Calculated properties

[r²SCAN] Ca3ZnO4 (space group No. 65): average QTAIM atomic volume of Ca = 11.1 Å^3, average QTAIM atomic volume of Zn = 10.6 Å^3, average QTAIM atomic volume of O = 14.4 Å^3